- Pb2Ru2Dy in I4/mmm, No. 139: PBEsol+DMFT long-time d-shell moment in the paramagnet (maximum over sites) 0.131 Bohr magnetons, largest instantaneous d-shell magnetic moment 1.487 Bohr magnetons, ratio of the quasiparticle effective mass to the band mass 1.177
- Cr2PdTe4 in C2/m, No. 12: rMS-RPBEl (remark: not the ground state; doubtful: it includes the strain energy of another functional's geometry) ΔE_f -0.32 eV per atom
- NiSrSeO6 in P312, No. 149: PBEsol elastic stiffness constant C13 64.14 GPa, elastic stiffness constant C33 148.8 GPa, elastic stiffness constant C44 47.38 GPa, polycrystalline Poisson's ratio ν (Hill average) 0.291, polycrystalline longitudinal sound velocity 6.303 km/s, speed of sound (shear waves, polycrystal) 3.423 km/s
- Mg2CoSn in P63/mmc, +0.5% biaxial strain in the (0001) plane: r2SCAN unit-cell edge length a 4.412 angstrom, cell parameter along the c axis 8.610 angstrom, crystal density 5.177 g/cc, average nearest-neighbour interatomic distance 2.678 angstrom, shortest Mg–X distance (X in the first shell) 2.809 angstrom, longest Mg–X distance (X = first-shell neighbor) 2.993 angstrom
- MgGaInSe4 in R3m, No. 160: PBEsol+D3 Hill-averaged shear modulus G_H 10.61 GPa, polycrystalline Young's modulus (Hill) 29.75 GPa, elastic stiffness constant C11 77.49 GPa, elastic stiffness constant C12 40.56 GPa, elastic stiffness constant C13 35.65 GPa
- CuOF in Pna2_1, No. 33: HSE06+D3(BJ) maximum atom-resolved spin moment 1.163 Bohr magnetons
- Li6PO5F in F-43m, No. 216: r2SCAN V/N 10.2 Å3/atom
- CaNiO2 in P4/mmm: r2SCAN+SOC net spin moment 0.15 μB/atom